Computed values

| compound | space group | theory | result |
|---|---|---|---|
| CoRhPt2 | P4/mmm | r²SCAN | sizes of spin moments (with spin-orbit coupling, Co) 2.23 μB; sizes of spin moments (with spin-orbit coupling, Rh) 0.52 μB; sizes of spin moments (with spin-orbit coupling, Pt) 0.26 μB; net spin moment (with spin-orbit coupling) 3.11 μB per formula unit |
| Cu7Ag3 | P4/mmm | r²SCAN | states at the Fermi level 0.30 per eV per atom |